DFT results

Compound & Space group & Case & Theory & Remark & Result \\
\hline
CH$_{3}$OH* → CH$_{3}$* + OH* on the Ru(10-15) surface with 1.8 PhEt nm⁻² preadsorbed & - & 1.69 nm² cell, PhEt: ethylbenzene & harmonic transition-state theory on RPBE//rev-vdW-DF2 & only an estimate, as no saddle converged; the reactant is unbound in this method, so this means little & lg(k$_{fwd}$/s⁻¹) at 200 °C -0.6; lg(k$_{fwd}$/s⁻¹) at 300 °C 1.8; lg(k$_{fwd}$/s⁻¹) at 400 °C 3.5 \\
hydroxylated (-111) face of monoclinic-phase HfO$_{2}$ bearing 2.3 terminal and 2.3 bridging OH groups per square nanometer & - & N atom (bonded to 2 C and Si) of intact adsorbed SiH2(NMe2)2, adsorbate coverage of 0.76 per nm² & HSE06 ΔSCF on r2SCAN+rVV10 geometries & not checked against measurements; a bond of the surface opens & core-level N 1s binding-energy shift (relative to N bonded to 2 C and Si in gaseous SiH2(NMe2)2) -0.69 eV \\
wurtzite ZnO with Co on 8.33% of the cation sites & - & stress-free, one quasi-random Zn44Co4O48 cell, uniform polarization reversal through the layered hexagonal structure & GGA-PBEsol & not checked against measurements; a structure has almost no gap, so the k-mesh may be too coarse & ΔE$_{sw}$ (switching barrier) 121.4 meV per formula unit; energy difference between the reversed and initial states at fixed dopant positions -0.1 meV per formula unit \\
amorphous SiO$_{2}$ surface model (OH coverage = 4.1 nm⁻²) & - & band of the Si-O stretch of OH bonded to Si (mixed with the motion of the slab's own bonds; the higher in wavenumber of 2 such; one mode per cell) at the reacting site before the step O-H* + O-Si(nPr)Cl2* → (O)2Si(nPr)Cl* + HCl (earlier: Si(nPr)Cl3 binds at O-H and loses Cl as HCl), cell area 1.5 nm² & r2SCAN+rVV10 & such values missed their lab check in r2SCAN+rVV10; one small patch, and a learned potential made the glass & ν̃_harm 984 cm^-1; ν̃_harm with H replaced by ²H 961 cm^-1 \\
clean Si(001)-2×1 & - & reaction H2O(g) → OH* + H* (dissociative adsorption) at facing atoms of two dimer rows (bare Si and bare Si), 2.36 nm² cell & HSE06-D3(BJ)//r2SCAN+rVV10 & not checked against measurements & pre-reaction adsorption energy (negative = energetically favorable) -0.89 eV \\
hydroxylated α-Al2O3(0001), with 15.3 bridging OH per nm² & - & reaction O-H* + O-BCl2* → (O)2BCl* + HCl (later ligand exchange; following O-H* + BCl3 → O-BCl2* + HCl; the grafted B is bonded to one O of the surface), 1.37 nm² cell & RPBE//r2SCAN+rVV10 & r2SCAN+rVV10 missed its lab check on barriers & forward barrier, highest climb from a minimum to a saddle point 0.57 eV; backward barrier, largest climb from a minimum to a saddle 1.02 eV \\
4H-SiC & #186 & boron replacing carbon adjacent to chlorine replacing carbon (BC–ClC), 4H polytype, charge -1, spin 1/2, on the hexagonal site of C and the quasi-cubic site of C, about C1 symmetry, nucleus: C with 4 Si at 1.84 to 1.90 Å, 1.84 Å from the atom with the most spin & DD-PBE0 on HSE06 geometries & - & ¹³C Fermi contact term a 35.8 MHz; ¹³C anisotropic hyperfine parameter b (A∥ = a + 2b) 2.18 MHz; atomic spin population (Voronoi partitioning) 0.034 electrons \\
HfZrO$_{4}$ & #7 & yttrium replacing hafnium adjacent to yttrium replacing zirconium (YHf–YZr), polar orthorhombic phase, Hf and Zr in alternate (001) planes, charge -1, spin 1/2, about C1 symmetry, nucleus: O with 1 Hf at 2.06 Å, 1 Zr at 2.11 Å and 2 Y at 2.20 to 2.98 Å, 2.66 Å from the atom with the most spin & HSE & this charge is never the stable one & ¹⁷O A$_{iso}$ -9.65 MHz; electron–nuclear dipolar coupling constant T for ¹⁷O (A∥ = A$_{iso}$ + 2T) -9.51 MHz; eQV_zz/h at the ¹⁷O nucleus 1.40 MHz; EFG asymmetry parameter η 0.62; atomic spin population (Voronoi partitioning) 0.054 electrons; s-projected spin magnetization within the atom's PAW sphere 0.002 electrons \\
amorphous In-Ga-Zn oxide (In:Ga:Zn = 10:1:1) & - & O atom (bonded to 3 In; 3.32 Å from the defect) at an O vacancy holding one H (charge +1; as H on metal; the missing O was bonded to 3 In and 1 Zn; nearest metals In at 2.2 Å, In at 2.3 Å, Zn at 2.7 Å, In at 2.7 Å and Zn at 3.6 Å) & r²SCAN & not checked against measurements; a learned potential made the glass; without the cell's charged background, about 0.2 eV higher per unit of positive charge; with the core hole its sign may differ & initial-state ΔBE(O 1s) vs. the O mean in the defect-free film -0.42 eV; O 1s binding energy shift without final-state effects, relative to the same atom in the absence of the defect 0.03 eV \\
ZrSiO4 & I41/amd & La on Zr's site next to N on O's site, charge 0, spin 1, about Cs symmetry & PBEsol on HSE06 geometries & such values missed their lab check; the ground state is unsure; not corrected for spin contamination & electron spin dipole-dipole part of the fine-structure parameter D 34775 MHz; magnitude of the zero-field splitting parameter E (spin-spin contribution only) 270 MHz \\
a-InZnO (In:Zn = 5:1) & - & nearest metal to an H on metal at interstitial H (charge -1) & r²SCAN & such values missed their lab check; a learned potential made the glass; some sites include a lasting rearrangement of the glass; most sites probably have a lower form & zinc-67 quadrupolar coupling magnitude C_Q averaged across 5 sites where the atom is zinc 16.2 MHz; ⁶⁷Zn NMR quadrupolar coupling magnitude abs(C_Q), lowest of 5 Zn sites 12.0 MHz; highest absolute value of C_Q(⁶⁷Zn) across 5 Zn-occupied sites 19.7 MHz; spread (1 s.d.) in the absolute value of the nuclear quadrupole coupling constant C_Q of ⁶⁷Zn among 5 sites where the atom is zinc 3.3 MHz \\
COOH* → CO$_{2}$* + H* on Rh(211) already carrying 5.6 × 10¹⁴ CO/cm² & - & surface cell area 1.07 nm² & optB88-vdW//rev-vdW-DF2 & not checked against measurements & ΔE of reaction with adsorbates at infinite separation 0.06 eV \\
dissociation of adsorbed Al(CH$_{3}$)F$_{2}$ into adsorbed AlF$_{2}$ and CH$_{3}$ on the Al-terminated Ni$_{2}$Al$_{3}$(10-11) surface & - & - & r2SCAN+rVV10//rev-vdW-DF2 & the same calculation in rev-vdW-DF2 missed its lab check & E$_{a}$ from the adsorbed reactant 0.90 eV; transition-state energy referenced to the vapor-phase reactant -1.68 eV \\
amorphous Si$_{3}$N$_{4}$ with one added W atom & - & charge state +3, E$_{F}$ at midgap, averaged over the lowest-energy site of each cell & r2SCAN+rVV10 on r2SCAN geometries & not checked against measurements; a learned potential made the glass; the guest binds to a flaw of the glass in some cells; the glass settled further in some cells & insertion energy relative to bulk W 5.08 eV; solution energy referenced to the isolated W atom -3.28 eV \\
Ge-Si bond breaking by acid hydrolysis (H$_{3}$O⁺, aqueous) in the GeH$_{2}$(OH)-SiH$_{3}$ cluster model of SiGe & - & reactants plus 3 explicit H2O, etchant conc. 1 M, direct non-adduct route & r2SCAN-D4/SMD//B3LYP-D4 & this method missed its lab check; the change with temperature is unreliable; probably too high, as the hydronium must stay beside the bond; ωB97M-V's barriers for Ge and SiGe are far above those from measured etch rates & lg(k/s⁻¹) per bond from Eyring theory at 80 °C and c(etchant) = 1 mol/L -15.5; lg(k/s⁻¹) per bond from Eyring theory at 160 °C and c(etchant) = 1 mol/L -12.1 \\
short-circuited TiN(111)/Pca2_1-HfO$_{2}$(001)/TiN(111) heterostructure with each electrode terminated by its Ti plane & - & 8 cation planes thick, rock-salt TiN strained to fit the film, abrupt single-domain model, polarization counted from cubic fluorite, with 1/2 F added for each outermost cation at its top interface, polarized toward the top interface & r2SCAN+rVV10 & not checked against measurements & mid-film out-of-plane polarization as a fraction of the bulk value 94 % \\
CO adsorbed on Cl-terminated Ge(111), with one Cl on each top Ge atom & - & non-dissociative adsorption, θ = 0.80 nm⁻² & r2SCAN+rVV10 & - & net QTAIM charge of the adsorbate 0.00 e; E$_{vac}$(after adsorption) − E$_{vac}$(before adsorption) 0.00 eV \\
Mn/Ir(111) (single adatom, 3% biaxial tensile strain) & - & - & transition-state theory on PBEsol with r2SCAN+rVV10's prefactor & not checked against measurements & hop frequency per pathway in the easiest direction at 25 °C 7e+07 s⁻¹; hop frequency per pathway in the easiest direction at 100 °C 5.8e+08 s⁻¹; hop frequency per pathway in the easiest direction at 250 °C 6.5e+09 s⁻¹; hop frequency per pathway in the easiest direction at 400 °C 2.5e+10 s⁻¹ \\
rhombohedral BaTiO$_{3}$ & #160 & gold replacing titanium (AuTi) & HSE & - & nearest-neighbor Au-O distance (charge state +1) 1.99 angstrom; distance of the Au atom from the lattice site, charge +1 0.20 angstrom; nearest-neighbor Au-O distance (charge state -1) 2.00 angstrom; distance of the Au atom from the lattice site, charge -1 0.17 angstrom; nearest-neighbor Au-O distance (charge state -2) 2.14 angstrom; distance of the Au atom from the lattice site, charge -2 0.12 angstrom \\
bare tetragonal SrTiO3(001), TiO2-ended & - & etch step *TiF3 + HF(g) → *TiF3-F + H (on 1 O), where F is shared with Ti, Sr and Sr (HF splitting its H-F bond; once the site has reacted with 3 HF), 1.21 nm² cell & ωB97M-V//r2SCAN+rVV10 & not checked against measurements; the product isn't quite the equation's & reverse barrier from an intermediate 1.29 eV \\
solid Nd(ptac)3(bipy) & - & molecular crystal, space group P-1, 2 formula units per primitive cell & rev-vdW-DF2 & - & mass per unit volume 1.576 g/cc \\
the reaction cyclo[C(CH2CH2)CHCHCHCH]* → cyclo[C(CHCH2)CHCHCHCH]* + H* on Al/Ru-terminated RuAl(110) & - & - & harmonic transition-state theory on r2SCAN+rVV10//rev-vdW-DF2 & the same calculation in rev-vdW-DF2 missed its lab check on barriers; the slab's lower magnetic state isn't used & lg(k$_{fwd}$/s⁻¹) at 200 °C 12.2; lg(k$_{fwd}$/s⁻¹) at 300 °C 12.3; lg(k$_{fwd}$/s⁻¹) at 400 °C 12.4; log10 of the reverse reaction rate per site in s⁻¹ at unit coverages and 300 °C 4.4 \\
HfSiO4 & I41/amd & La on Hf's site next to interstitial H, charge 0, C1 symmetry, local vibrational mode: the highest of 4, mainly a stretch of O-H & PBEsol at r2SCAN's lattice & rough, as the stretch pulls hard on its neighbours & vibrational wavenumber in the harmonic approximation using a cell with 96 sites and a single k point 2751 cm^-1 \\
protolytic elimination of HF from Ir(CH$_{3}$O)F$_{5}$ + CH$_{3}$OH to form Ir(CH$_{3}$O)$_{2}$F$_{4}$ in the gas phase & - & - & transition-state theory with Eckart tunneling on r2SCAN-D4//ωB97X-D3(BJ) & the same calculation in ωB97M-V missed its lab check on rates; one step's saddle wasn't found in DFT; strong spin-orbit coupling is left out & base-10 logarithm of the limiting high-pressure rate constant k$_{∞}$ in cm³ molecule⁻¹ s⁻¹ at 100 °C -29.1; base-10 logarithm of the limiting high-pressure rate constant k$_{∞}$ in cm³ molecule⁻¹ s⁻¹ at 200 °C -25.7; base-10 logarithm of the limiting high-pressure rate constant k$_{∞}$ in cm³ molecule⁻¹ s⁻¹ at 300 °C -23.5; base-10 logarithm of the limiting high-pressure rate constant k$_{∞}$ in cm³ molecule⁻¹ s⁻¹ at 400 °C -21.9 \\
InGaZnO$_{4}$ & #10 & aluminum replacing gallium adjacent to a native oxygen interstitial (Al$_{Ga}$–O$_{i}$), Ga and Zn ordered in rows, charge -2, C1 symmetry, atom: the defect's O, with 1 Ga and 2 Zn as neighbours & r²SCAN & the structure may be metastable in r2SCAN & largest eigenvalue of the on-site force-constant matrix (all other atoms held fixed) 21.2 eV/Å²; middle eigenvalue of the on-site force-constant matrix with all other atoms held fixed 12.4 eV/Å²; self-force constant along the softest principal axis with the rest of the lattice frozen 10.3 eV/Å² \\
ZnS & #216 & interstitial silver at the 30° Shockley partial with an zinc core, Burgers vector 1/6⟨112⟩, line along ⟨110⟩, glide plane (111), core structure: glide set, unreconstructed, one defect per 15.2 Å of line & HSE06 on r2SCAN geometries & the same calculation in r2SCAN missed its lab check in Si; includes the potential of a charged line, which depends on the cell & binding energy to the dislocation (positive = attractive) at a Fermi level 1.05 eV above the VBM 0.18 eV; binding energy to the dislocation (positive = attractive) at a Fermi level 2.42 eV above the VBM 1.38 eV \\
perovskite BaTiO$_{3}$ with 1 substitutional Al_Ti and 1 interstitial H in 8 formula units & - & lowest-energy configuration found, zero stress, space group P1, pseudocubic axes a ≤ b ≤ c, single-domain response at 0 K and constant strain & GGA-PBEsol & the same calculation in r2SCAN+rVV10 missed its lab check; the cell is polar, so this may be a frozen ferroelectric's response & mean static relative permittivity 101; static dielectric constant along a 213; static dielectric constant along b 53.5; c-axis static dielectric constant 37.5 \\
β-Si$_{3}$N$_{4}$(0001) termination carrying 6.0 NH$_{2}$ + 6.0 NH per nm² & - & Cl atom (in Cl4Ta; bonded to Ta; one of 4 alike) of the adsorbed product of the step N-H* + TaCl5 → N-TaCl4* + HCl, adsorbate coverage of 0.67 per nm² & r2SCAN ΔSCF on r2SCAN+rVV10 geometries & not checked against measurements; the product may have lower forms & Cl 2p3/2 core-electron binding-energy shift relative to molecular TaCl$_{5}$ in the gas phase, Cl bound to Ta, mean over 5 atoms -3.56 eV; Cl 2p3/2 initial-state CLS relative to the Cl bonded to Ta in the free TaCl$_{5}$ molecule, mean of 5 such atoms -2.75 eV; chlorine 2p3/2 shift, final-state (screening) part, relative to Cl bonded to Ta in gaseous TaCl$_{5}$, averaged over 5 such atoms -0.81 eV \\
monoclinic ZrO2 & P21/c & Mg on Zr's site next to Mg on Zr's site, in its lowest form at each charge & HSE & the pair may not be bound; its two charges lie on unlike sites or axes; not checked against measurements & (4-/2-) charge transition level above the VBM 1.99 eV; dε(-2/-4)/dP, referenced to the VBM 14 meV/GPa; ∂(E$_{CBM}$ − ε(-2/-4))/∂P -18 meV/GPa \\
bare GaAs (110) substrate & - & N atom (bonded to 2 C and Hf; one of 2 alike) of intact adsorbed Hf(NMe2)4, adsorbate coverage of 0.74 per nm² & HSE06 ΔSCF on r2SCAN+rVV10 geometries & its lab check passed, but had no case like this & E$_{B}$(N 1s) (adsorbate-free surface E$_{vac}$ = 0, calibrated to one experimental line) 403.14 eV \\